Computed values

HgCs2Te2 [I4/mmm, No. 139] by r2SCAN+rVV10 => net magnetization 0.0 μB/atom
ScHo3O6 [R-3, No. 148] by DFT-r2SCAN => phonon thermal conductivity κ_ph in the direction where it is highest, from the Boltzmann equation with r2SCAN at 300 K 12.96 W/m-K, lattice thermal conductivity enhancement on isotopic purification at 300 K (r2SCAN) 0.01 %
Ga2Pt2Gd [P4/nmm, No. 129] by r2SCAN, with independent particles => film extinction coefficient at 365 nm 2.02, real part of the film's complex refractive index at 365 nm 2.32
SnCdI4 [P2/m, No. 10], carriers: holes by HSE06 with spin-orbit coupling where it matters, averaged at 300 K => average effective mass of holes with the HSE06 hybrid functional 1.02 m0